Computed values

According to RPBE//rev-vdW-DF2, decomposition of adsorbed CHCC(O)CHC to adsorbed CCHCO and adsorbed CHC on the Ir(211) surface has an activation barrier relative to the adsorbed reactant of 1.31 eV.
At the PBEsol (partly with r2SCAN force constants) + T-matrix and Boltzmann transport level, a substitutional Sn impurity at the Sb site in AlSb (space group F-43m, cubic) (1×10²⁰ cm⁻³ of defects in the -1 charge state, neglecting phonon-carrier scattering) (remark: the same calculation in r2SCAN missed its lab check on dopants that give free carriers; the defect's scattering is probably a little low; the change in the bonds probably reaches beyond the atoms calculated) shows a thermal conductivity (lattice part, 200 K) of 57.3 W/m·K, a thermal conductivity (lattice part, 400 K) of 25.8 W/m·K and a thermal conductivity (lattice part, 600 K) of 15.9 W/m·K.
According to harmonic transition-state theory on r2SCAN+rVV10//rev-vdW-DF2, the bond scission of adsorbed CH3CHCHCH2 that gives CH2CHCHCH2* and H* on ruthenium (10-11) (remark: the same calculation in rev-vdW-DF2 missed its lab check on barriers) has a lg(k_fwd/s⁻¹) at 200 °C of 11.0, a lg(k_fwd/s⁻¹) at 300 °C of 11.3, a lg(k_fwd/s⁻¹) at 400 °C of 11.6 and a log10 of the reverse rate constant in s⁻¹ at 300 °C, per site at unit coverages of 5.5.
According to r2SCAN on r2SCAN+rVV10 geometries, an O atom (in Cl3H2Hf2O3; bonded to 2 Hf) of the adsorbed product of the step Hf-O-H* + HfCl4 → Hf-O-HfCl3* + HCl (earlier: HfCl4 binds at O-H and loses Cl as HCl, then H2O replaces the grafted group's Cl with OH, releasing HCl (three times)) on SiO2(101) (α-cristobalite, single SiOH: 4.9 nm⁻²) (surface coverage 0.61 nm⁻²) (remark: the product may have lower forms) has a Q_Bader of O (ground state) of -1.21 e, a final-state partial charge on O from Bader analysis, including the charge of the core hole of -0.72 e and an extra electrons in the adsorbate's Bader volumes with the core hole relative to the ground state (overestimate of charge transfer) of 0.14.
According to rev-vdW-DF2, the bond scission of adsorbed NH2NH that gives NH2N* and H* on molybdenum (321) has a length of the breaking N-H bond in the transition state of 1.35 angstrom, an imaginary frequency of the transition state (magnitude, rigid slab) of 1272 1/cm, a q_ads(TS), net Bader charge of -0.79 e and a ZPE correction to E_a,fwd of -0.21 eV.
At the LAK on r2SCAN geometries level, an O atom (bonded to 1 In, 1 Ga and 1 Zn; to 2 In, 1 Ga and 1 Zn without the defect; 2.56 Å from the defect) at an O vacancy (charge +2; the missing O was bonded to 2 In and 2 Zn; nearest metals Zn at 2.2 Å, Zn at 2.7 Å, In at 2.9 Å, Ga at 3.1 Å and Ga at 3.1 Å) in amorphous InGaZnO_x (In/Ga/Zn molar ratio 3/1/1) (remark: such values missed their lab check; a learned potential made the glass) shows a ¹⁷O quadrupolar coupling constant C_Q of 4.96 MHz.
According to r2SCAN meta-GGA, an excess oxygen atom in a-Ir45Ta55 (mean of the model structures) (remark: not checked against measurements; a site's energy may be too low, if the glass itself settled; a learned potential made the glass) has a zero-point correction to the solution energy at the most stable site (from triplet O2 gas) of 0.04 eV and a zero-point correction to the activation energy of diffusion of -0.02 eV.
According to HSE06 hybrid DFT, wurtzite GaN with Gd on 33.3% of the cation sites (stress-free, one quasi-random Ga32Gd16N48 cell) (remark: not checked against measurements) has a clamped static relative permittivity perpendicular to the c axis of 11.48 and a static dielectric constant parallel to c at constant strain, ε_∥^S of 14.68.
At the HSE06 hybrid DFT level, a Na interstitial in wurtzite AlN (space group P63mc, hexagonal) shows a nearest-neighbour Na–N distance, charge state +1 of 2.10 angstrom.
At the HSE06-D3(BJ)//r2SCAN+rVV10 level, the reaction Ru(CO)3(dmbd·H)* + H2 → RuH(CO)3(dmbd·H)* + H* (with that H on an atom that held the fragment) on amorphous Ta2O5 with 4.7 OH per nm², carrying the product of O-H* + Ru(dmbd)(CO)3 → O-Ru(CO)3(dmbd·H)* (A = 1.27 nm² per cell) (remark: not checked against measurements; a product has no bond to the surface, and might desorb; one patch of a glass that a learned potential made; other bonds change too; the precursor's own reaction is doubtful; the slab has a lower form) shows a reaction energy before product desorption, relative to the separated reactants of -0.32 eV.
According to r2SCAN meta-GGA, an In atom (bonded to 5 O at 2.07 to 2.18 Å) in a-In-Zn-O (cation ratio In:Zn = 1:1) (melt-quench model no. 1, without defects) (remark: such values missed their lab check, which had only other elements; a learned potential made the glass) has a ¹¹⁵In quadrupole coupling C_Q (eQV_zz/h) of 91 MHz and an electric-field-gradient (EFG) asymmetry η of 0.63.
At the r2SCAN-D4//ωB97X-D3(BJ) level, O⁻ production by DEA to gas-phase CrOBr with CrBr as the neutral fragment (remark: not checked against measurements) shows a thermodynamic threshold (T = 0 K) of 3.70 eV.